A neutral Ru-on-Zr antisite defect (RuZr) in Zr4Ru (I4/m) (25-atom cell, Ru-rich) was studied in hybrid DFT (HSE06) (remark: doubtful: it includes the strain energy of another functional's geometry), where its defect formation energy equals -0.4 eV.
A Pb atom occupying an In lattice site (PbIn) (site 6 of 6) in In6Te2Se3S (P3m1) (1 in 18) was studied in MACE-MPA-0+D3(BJ) (machine-learned potential), where its substitution energy equals 0.7 eV.
the Sr2In3(100) surface (Fdd2) (5.6 Å film) was studied in DFT (r2SCAN), where its surface energy σ equals 0.7 J/m^2.
A neutral vacant Sc site (VSc) in YSc2RhAl3Si2 (Amm2) (36-atom cell, from the pure elements) was studied in PET-OMAD-S (machine-learned potential), where its defect formation energy equals 3.3 eV.
BeZnSi2P4 (Ama2) was studied in HSE12, where its calculated band-gap energy equals 0.7 eV.
the LaYAgZn(110) surface (P4mm) (10.2 Å film) was studied in hybrid DFT (HSE06), where its calculated band-gap energy equals 0.0 eV.
Within DFT (r2SCAN), CaTlBr3 (P21/m) is found to have an electron effective mass m* of 0.62 mₑ.
Within DFT (PBEsol), the SrMn2C2(100) surface (I4/mmm) (5.3 Å film) is found to have a total magnetic moment per atom of 0.5 Bohr magnetons per atom.